DFT results

| formula | space group | functional | remark | mixing energy relative to TiTaPt2Al4 and TiTaPt2Cu4 in the Pmm2 structure [meV per atom] |
|---|---|---|---|---|
| Ti2Ta2Pt4Al5Cu3 | Fmm2, #42 | PET-OMat-S (machine-learned potential) | doubtful: the cell and its end members may not have kept one structure | -18.90 |